First-principles data

A Zn atom (neighbours O at 1.97, 1.98, 2.01 and 2.01 Å; nearest metal Zn at 2.87 Å; 5.08 Å from the defect) at an O vacancy (charge +1; the missing O was bonded to 2 Ga and 1 Zn; nearest metals Ga at 1.9 Å, Zn at 2.6 Å, Ga at 2.9 Å, Zn at 3.1 Å and Zn at 3.2 Å) in amorphous In-Ga-Zn-O (In:Ga:Zn = 1:1:2) was studied in r2SCAN (remark: a learned potential made the glass; this form is never the stable one in HSE06), where its net s spin on the atom (in its PAW sphere) equals 0.004 electrons, its net p spin on the atom (in its PAW sphere) equals 0.003 electrons and its net d spin on the atom (in its PAW sphere) equals 0.002 electrons. Within transition-state theory on r2SCAN+rVV10, the reaction PH2* + H* → PH* + H2(g) (elimination from an adsorbed fragment; the group's H leaves with the other site's H, and its P atom bonds to that site) at the two atoms of one dimer (Si-PH2 and Si-H) on otherwise H-covered Si(001)-2×1 (2.36 nm² cell) (remark: not checked against measurements; a spin crossing wasn't calculated) is found to have a log10 of the rate constant of crossing the barrier in s⁻¹ (400 °C) of -3.6, a log10 of the rate constant of crossing the barrier in s⁻¹ (600 °C) of 0.5, a log10 of the rate constant of crossing the barrier in s⁻¹ (800 °C) of 3.2 and a log10 of the rate constant of crossing the barrier in s⁻¹ (1000 °C) of 5.0. Within HSE06 on r2SCAN geometries, an O atom (bonded to 2 In, 1 Ga and 1 Zn; to 1 In, 1 Ga and 1 Zn without the defect; 2.62 Å from the defect) at interstitial H (charge -1; as H on metal; nearest metals Ga at 1.5 Å, Ga at 2.8 Å, Zn at 3.0 Å, Ga at 3.1 Å and Zn at 3.7 Å) in amorphous InGaZnO$_{4}$ with a low mass density of 5.24 g cm⁻³ (remark: such values missed their lab check; a learned potential made the glass; usually not the lowest form at this charge) is found to have a quadrupole coupling C_Q of ¹⁷O of 0.91 MHz. Hf$_{0.5}$Zr$_{0.5}$O$_{2}$, o-phase, Pbca, antipolar (coherent with the (111) plane of the polar phase at +2% biaxial strain, in its own most stable orientation, one SQS supercell (Hf$_{16}$Zr$_{16}$O$_{64}$)) was studied in r2SCAN+rVV10, where its effective coordination number of Hf equals 6.8, its mean bond length of Hf equals 2.151 Å, its effective coordination number of Zr equals 6.8, its mean bond length of Zr equals 2.163 Å, its effective coordination number of O equals 3.4 and its mean bond length of O equals 2.155 Å. Within harmonic transition-state theory on rev-vdW-DF2, the reaction Al(acac)(CH3)2* → Al(acac)(CH3)* + CH3* on Rh(211) (acac: acetylacetonate) (remark: this method missed its lab check on barriers; an earlier saddle may be higher) is found to have a log10 of the forward rate constant in s⁻¹ (200 °C) of 13.0, a log10 of the forward rate constant in s⁻¹ (300 °C) of 13.1, a log10 of the forward rate constant in s⁻¹ (400 °C) of 13.1, a log10 of the backward rate constant in s⁻¹ (300 °C, per site at unit coverages) of 3.0 and a log10 of the reaction probability per collision from the gas (300 °C) of 0.0. Nb$_{2}$Al [P4$_{2}$/mnm] was studied in rev-vdW-DF2, where its formation energy equals -0.28 eV/atom. the first transition state in the aqueous cleavage of the Ge-Si bond of Ge(SiH3)(OH)2-SiH3 (a cluster model of SiGe) by water (helped by H3PO4) (3 further explicit waters, etchant at 1 mol/L, direct path with no adduct; at this point: Ge-O forms, Ge-Si breaks and H transfer) was studied in ωB97M-V/SMD//B3LYP-D4, where its Ge-Si Wiberg bond order (bond to the leaving group) equals 0.10, its intrinsic atomic orbital charge on the central Ge equals 1.28 e, its intrinsic atomic orbital charge on the leaving Si equals -0.27 e and its Ge-O Wiberg bond order (forming bond) equals 0.70. A surface O atom (bonded to Hf, and to Hf of the adsorbate; accepting an H bond from O; level with the adsorbate-free surface's top heavy atom) beside the adsorbed product of the step O-Hf(OMe)3* + H2O → O-Hf(OH)(OMe)2* + MeOH (earlier: Hf(OMe)4 monomer binds at O-H and loses OMe as MeOH) on hydroxylated monoclinic HfO2(-111), with 2.3 terminal OH and 2.3 bridging OH per nm² (coverage 0.76 per nm²) was studied in HSE06 ΔSCF on r2SCAN+rVV10 geometries (remark: its lab check passed, but had no case like this; the product may have lower forms), where its core-level O 1s binding energy (from the vacuum level of the adsorbate-free surface, calibrated to one measured line) equals 535.07 eV and its core-level O 1s binding-energy shift (relative to the substrate's own line) equals -0.12 eV. the reaction BHN(C(CH3)(NCH3))(CH3)* → Me-amd* + BH* on Ir(111) (Me-amd: N,N'-dimethylacetamidinate) was studied in optB88-vdW//rev-vdW-DF2 (remark: not checked against measurements), where its reaction energy (each species adsorbed separately) equals -0.13 eV. The reaction C6H4N3* + H2 → benzotriazole + H* at a full inhibitor layer of benzotriazole (bound by benzotriazole + OH* → C6H4N3* + H2O; 2.1 per nm²) on a-SiO$_{2}$ with an OH site density of 4.1 sites/nm² (1.45 nm² periodic slab, gas held at 10 Pa) was studied in transition-state theory on rev-vdW-DF2//r2SCAN+rVV10 (remark: r2SCAN+rVV10 missed its lab check on layers' densities and losses; one patch of a glass that a learned potential made; the slab has a lower form), where its Arrhenius activation energy of the reaction from the adsorbed state (250 °C) equals 1.56 eV, its log10 of the rate constant of the reaction from the adsorbed state in s⁻¹ (250 °C) equals -5.6, its log10 of the reverse rate constant in s⁻¹ (250 °C) equals 0.3, its Arrhenius activation energy of desorption of the gaseous product (250 °C) equals 0.65 eV, its log10 of the rate constant of desorption of the gaseous product in s⁻¹ (250 °C) equals 11.0 and its log10 of the reaction probability per collision (250 °C) equals -17.9. MoHBr$_{3}$* → MoBr$_{3}$* + H* on Mo(110) was studied in harmonic transition-state theory on rev-vdW-DF2 (remark: this method missed its lab check on barriers; the path may rise further; only an estimate, as no saddle converged; a reactant or product has no intact minimum; further bonds break past the saddle), where its log10 of the forward rate constant in s⁻¹ (200 °C) equals 9.9, its log10 of the forward rate constant in s⁻¹ (300 °C) equals 10.3 and its log10 of the forward rate constant in s⁻¹ (400 °C) equals 10.6. Within PBE0-D3(BJ)//ωB97X-D3(BJ), the gas-phase dissociative ionization e⁻ + Ru(CO)3(thf) → Ru(CO)2(thf)⁺ + CO + 2 e⁻ (thf: tetrahydrofuran) (remark: not checked against measurements) is found to have a thermochemical threshold energy at 0 K of 8.11 eV. Within r2SCAN-D4//ωB97X-D3(BJ), the dissociative (e,2e) reaction of gas-phase PbI$_{2}$ leading to neutral PbI and the I⁺ ion (remark: not checked against measurements) is found to have a thermochemical threshold energy at 0 K of 12.73 eV. Er on Ta's site in B-Ta2O5 [C2/c] was studied in r2SCAN, where its Bader charge of the Er atom (defect charge 0) equals 2.23 e and its Bader charge of the Er atom (defect charge -2) equals 2.23 e. Hf replacing Al ($\mathrm{Hf_{Al}}$) in corundum (Al$_{2}$O$_{3}$) (N↑ − N↓ equivalent to 1 μB at q = 0 and 0 μB at q = -1) was studied in r2SCAN + one-dimensional multiphonon theory with HSE06 coupling (remark: one vibration describes it poorly; such values missed their lab check badly, and real capture can be far faster), where its direct multiphonon capture cross-section at 300 K (electron capture at charge 0) equals 1.5e-22 cm². The jump of one solute Cu atom into a neighboring W vacancy in W [Im-3m] (2.74 Å jump with fractional vector 0.5, 0.5, 0.5) was studied in r2SCAN + a wind-force scattering model (remark: this method missed its lab check; its sign is often wrong in transition metals), where its electron-wind coefficient K, the wind's effective charge times the resistivity (negative if pushed along the electron flow) (current along the jump) equals -89 μΩ cm. Within optB88-vdW//rev-vdW-DF2, the reaction RhCp(CO)2* → RhCp(CO)* + CO* on Si-terminated MnP-type RhSi(011) (axes b < a < c) (remark: this method puts whole depositions too far uphill) is found to have a reaction energy (each species adsorbed separately) of -0.59 eV. Within r2SCAN-D4/SMD//B3LYP-D4, the wet-etch step in which HF in water breaks the Ge-Si bond of the SiGe cluster model Ge(SiH$_{3}$)(OH)$_{2}$-SiH$_{3}$ (extra explicit waters: 3, etchant: 1 M, mechanism: associative) (remark: this method missed its lab check; the change with temperature is unreliable; ωB97M-V's barriers for Ge and SiGe are far above those from measured etch rates) is found to have a log10 of the Eyring rate per bond in s⁻¹ (80 °C, 1 mol/L of etchant) of -9.8. O(ads) on Ru(10$\bar{1}$1) was studied in optB88-vdW//rev-vdW-DF2 (remark: the same calculation in rev-vdW-DF2 missed its lab check), where its formation energy (against H2O(g) and H2(g)) equals -0.75 eV. An In atom (bonded to 6 O; 3.77 Å from the defect) at an O vacancy holding one H (charge +1; as H on metal; the missing O was bonded to 4 In; nearest metals In at 2.0 Å, In at 2.5 Å, In at 2.6 Å, In at 3.0 Å and In at 3.7 Å) in amorphous In2O3 was studied in HSE06 on r2SCAN geometries (remark: such values missed their lab check, which had only other elements; a learned potential made the glass), where its quadrupole coupling C_Q of ¹¹⁵In equals 188 MHz. the aqueous conversion of [Cd(NO3)2(H2O)4] (pentagonal bipyramidal, singlet, ligand bound by 3 O) to [Cd(NO3)2(H2O)2] (octahedral, singlet, ligand bound by 4 O) (balanced by liquid water; ligand, in any protonation state: nitrate) was studied in LC-ωPBE-D3(BJ)/SMD//B3LYP-D4 with no outer waters (remark: not checked against measurements), where its standard Gibbs energy change at 25 °C equals 0.9 kJ/mol. isolated Ru_ad on Cu(111) with a 1/4 ML I adlayer was studied in transition-state theory on r2SCAN+rVV10 (remark: not checked against measurements; the adatom is metastable, as it's lower once it enters or rearranges the surface; functionals disagree on its spin; the added element's arrangement is assumed; only a scale, as the barrier is under 3 kT), where its rate per path of hopping in the easiest direction (400 °C) equals 2.2e+11 s⁻¹. Within ωB97X-D3(BJ), gaseous Mo(NtBu)2Br⁻ (singlet, anion of: bromobis(tert-butylimido)molybdenum) is found to have a zero-point energy of 6.903 eV. Ta(NH$_{3}$)Cl$_{3}$* decomposition to TaCl$_{3}$* and NH$_{3}$* over the N-terminated (10$\bar{1}$1) facet of epsilon-TaN was studied in rev-vdW-DF2 (remark: this method missed its lab check), where its activation barrier from the adsorbed reactant equals 0.92 eV.